compound; symmetry; system; functional; remark; result
Ir7Zr; Fm-3m; neutral missing Ir atom (next to 10 Ir and 2 Zr), supercell size: 32 atoms; vdW-DF-cx; -; density of electronic states g(E) within roughly 0.4 eV on either side of the Fermi level 0.789 states/eV per atom
Ru2CaBa3O9; P-3m1; Fe-on-Ru substitution, x_Fe = 25%; optB88-vdW+U; doubtful: a missing or small moment may come from starting with too little spin, or none; "density of electronic states g(E) within roughly 0.4 eV on either side of the Fermi level 0.649 states/eV per atom; spin polarization around the Fermi energy 13.33 %; total magnetic moment per cell 3.351 μ_B; largest atomic spin magnetic moment 2.899 μ_B"
Zr5P2S4; R-3m; C-on-P substitution, 1-in-6 replacement; HSE06+D3(BJ); -; density of electronic states g(E) within roughly 0.4 eV on either side of the Fermi level 0.271 states/eV per atom
Pt5YAs; P4/mmm; neutral missing Pt atom (10-fold site), supercell size: 28 atoms; DFT (r2SCAN); -; density of electronic states g(E) within roughly 0.4 eV on either side of the Fermi level 0.281 states/eV per atom